tetragonal ZrPt5Cu2 [#139] | PBEsol | density of states within about 0.2 eV of the Fermi level 0.497 states/eV per atom | shear modulus (Hill average) 88.58 GPa | Young's modulus (Hill average) 236.1 GPa | elastic constant C11 342.3 GPa | elastic constant C12 164.9 GPa | elastic constant C13 207.1 GPa
cubic Ni3AgIn4 [#229], +1.5% shear deformation between [001] and [110] | PBEsol | density of states within about 0.2 eV of the Fermi level 0.375 states/eV per atom | energy relative to the unstrained cell 0.511 meV/atom | shear stress 0.743 GPa
tetragonal Cd5Cu [#123] | PBEsol (remark: doubtful: the k-mesh, or the interpolation on it, may be too coarse) | density of states within about 0.2 eV of the Fermi level 0.368 states/eV per atom
trigonal CaPdPO6 [#149] | HSE06 (remark: doubtful: the average over energy may be far from the value at the Fermi level itself, and can even change the other way) | density of states within about 0.2 eV of the Fermi level 0.425 states/eV per atom
Sc2Rh4ZnIn [R-3m] | PBEsol | density of states within about 0.2 eV of the Fermi level 0.341 states/eV per atom | shear modulus (Hill average) 73.43 GPa | Young's modulus (Hill average) 192.6 GPa | elastic constant C11 276.8 GPa | elastic constant C12 122.9 GPa | elastic constant C13 112.5 GPa
cubic Sn3Ga [#221], fixed Cu3Ga cell | AM05 | density of states within about 0.2 eV of the Fermi level 0.386 states/eV per atom
Fe2CoPt2Ni3 [Pmmm] | PBEsol | density of states within about 0.2 eV of the Fermi level 0.679 states/eV per atom | spin polarisation near the Fermi level -44.38 % | largest spin moment on one atom 2.918 μB
trigonal NbHf2Se2Te4 [#156] | PBEsol | density of states within about 0.2 eV of the Fermi level 0.621 states/eV per atom
MgSc3Pt2 [P4/mmm] | PBEsol | density of states within about 0.2 eV of the Fermi level 0.719 states/eV per atom
tetragonal SrPtGa2Si [#107] | LDA | density of states within about 0.2 eV of the Fermi level 0.398 states/eV per atom
La2Hg6SiGe [Amm2], on the lattice of La2Zn6SiGe | HSE06 | density of states within about 0.2 eV of the Fermi level 0.171 states/eV per atom
tetragonal CaV2In4 [#139] | PBEsol (remark: not the ground state) | density of states within about 0.2 eV of the Fermi level 0.729 states/eV per atom | spin polarisation near the Fermi level -7.72 % | largest spin moment on one atom 0.403 μB
tetragonal IrPd2 [#139], at p = 8 GPa | HSE06 | density of states within about 0.2 eV of the Fermi level 1.069 states/eV per atom | mean Fermi velocity 5.271 10⁵ m/s
orthorhombic TaW5Mo [#42], biaxial ε_∥ = -4.5%, (001) plane | HSE06 | density of states within about 0.2 eV of the Fermi level 0.308 states/eV per atom | energy relative to the unstrained cell 118.4 meV/atom | mean in-plane stress, positive in tension -29.56 GPa
tetragonal Ta2Ir2Al [#127], fixed Ta2Co2Al cell | r²SCAN | density of states within about 0.2 eV of the Fermi level 0.462 states/eV per atom
rhombohedral Nb3Ru4Al [#166] | r²SCAN (remark: doubtful: the average over energy may be far from the value at the Fermi level itself, and can even change the other way) | density of states within about 0.2 eV of the Fermi level 0.873 states/eV per atom
orthorhombic Y2Ni3 [#64] | LDA | density of states within about 0.2 eV of the Fermi level 0.732 states/eV per atom
cubic BaSrTiRuO6 [#216], under uniaxial strain of +4.5% in the [111] direction | r²SCAN | density of states within about 0.2 eV of the Fermi level 0.223 states/eV per atom | spin polarisation near the Fermi level -100 % | largest spin moment on one atom 1.256 μB | energy relative to the unstrained cell 19.31 meV/atom | uniaxial stress, positive in tension 11.03 GPa
Ti2W2C3 [R-3m] | HSE06 | density of states within about 0.2 eV of the Fermi level 0.416 states/eV per atom
monoclinic TaMo [#12] | r²SCAN+SOC | density of states within about 0.2 eV of the Fermi level 0.606 states/eV per atom
tetragonal Cr8Sn [#139] | r²SCAN | density of states within about 0.2 eV of the Fermi level 1.151 states/eV per atom
monoclinic InBiSe2 [#15], fixed InBiS2 cell | PBEsol | density of states within about 0.2 eV of the Fermi level 0.177 states/eV per atom
TaMnAu6 [C2/m] | LDA | density of states within about 0.2 eV of the Fermi level 0.506 states/eV per atom | spin polarisation near the Fermi level -24.15 % | largest spin moment on one atom 3.867 μB
monoclinic TaTiPtSe6 [#8] | vdW-DF-C09 | density of states within about 0.2 eV of the Fermi level 0.538 states/eV per atom
hexagonal Ti4Al3 [#191], under uniaxial strain of +2% in the [11-20] direction | r²SCAN | density of states within about 0.2 eV of the Fermi level 0.546 states/eV per atom | energy relative to the unstrained cell 4.953 meV/atom | uniaxial stress, positive in tension 4.770 GPa
cubic Sr2Au6In [#225] | HSE06 (remark: doubtful) | density of states within about 0.2 eV of the Fermi level 0.186 states/eV per atom
tetragonal Sr2ScPt4Ga3 [#115] | r²SCAN | density of states within about 0.2 eV of the Fermi level 0.491 states/eV per atom
orthorhombic TaNb6Au [#38] | PBEsol | density of states within about 0.2 eV of the Fermi level 0.821 states/eV per atom
orthorhombic In2B2PAsSb2 [#38] | MS1 | density of states within about 0.2 eV of the Fermi level 0.431 states/eV per atom
tetragonal Sc2Rh4ZnAl [#123] | PBEsol | density of states within about 0.2 eV of the Fermi level 0.326 states/eV per atom | shear modulus (Hill average) 81.28 GPa | Young's modulus (Hill average) 211.4 GPa | elastic constant C11 289.8 GPa | elastic constant C12 115.1 GPa | elastic constant C13 125.3 GPa
orthorhombic Cu2Ag3Sn [#65] | HSE06 | density of states within about 0.2 eV of the Fermi level 0.256 states/eV per atom
orthorhombic AgZn5 [#65], biaxial ε_∥ = +2.4%, (001) plane | PBEsol | density of states within about 0.2 eV of the Fermi level 0.282 states/eV per atom | mean in-plane stress, positive in tension 1.592 GPa